Computed values

crystal	symmetry	system	method	remark	γ$_{surf}$ [J/m2]	experimental value
Al$_2$MoTi	Imm2	(010)-oriented surface, slab thickness = 12.6 Å	HSEsol	doubtful: it includes the strain energy of another functional's geometry	2.1	-
BiLuO$_3$	R3c	(11-20)-oriented surface, slab thickness = 5.9 Å	BEEF-vdW	doubtful: it includes the strain energy of another functional's geometry	0.7	-
AlCaGa$_2$InIr	Pmma	(001)-oriented surface, slab thickness = 21.3 Å	r2SCAN+SOC	-	1.1	-
PtRhRu$_2$	P4mm	(110)-oriented surface, slab thickness = 5.7 Å	BEEF-vdW	-	2.5	-
NbVSi	Pnma	(001) surface, 15.7 Å film	r2SCAN	-	2.9	-
BiSe$_2$Ti	P-6m2	(11-20)-oriented surface, slab thickness = 3.5 Å	PBEsol	-	0.7	-
dipalladium silicide	Fm-3m	(110)-oriented surface, slab thickness = 12.0 Å	HISS	doubtful: it includes the strain energy of another functional's geometry	1.1	-
BrSbSr$_2$	I4$_1$/amd	(101)-oriented surface, slab thickness = 11.6 Å	r2SCAN+SOC	-	0.4	-
Pd2SnP	Pnma	(010) surface, 9.2 Å film	HSE06	doubtful: it includes the strain energy of another functional's geometry	1.0	-
Ga$_4$LaSc$_2$	Immm	(100)-oriented surface, slab thickness = 8.1 Å	r2SCAN+SOC	doubtful: it includes the strain energy of another functional's geometry	1.4	-
Hf$_4$MgN$_5$	I4/m	(110)-oriented surface, slab thickness = 10.0 Å	PBEsol	-	2.6	-
titanium(IV) oxide-II	-	(110)-oriented surface, slab thickness = 10.5 Å	HSE06	-	1.0	TiO2 (rutile, P42/mnm): mean surface energy 2.2 J/m² (anhydrous surface)